Simulation summary

trigonal ordered AgIn₀.₇₅Ga₀.₂₅O₂ [P3̄m1] by PBEsol (remark: without LO-TO splitting) → highest Γ-point phonon frequency 647 cm-1
Ti3Fe2Zn [P4/mmm] by r²SCAN (remark: without LO-TO splitting) → highest Γ-point phonon frequency 357 cm-1
orthorhombic Mg₃Se₂Te [Imm2] by B3LYP (remark: without LO-TO splitting) → highest Γ-point phonon frequency 284 cm-1
monoclinic ordered InSe₀.₂₅S₀.₇₅ [Cm] by r2SCAN+D3(BJ) (remark: without LO-TO splitting) → highest Γ-point phonon frequency 310 cm-1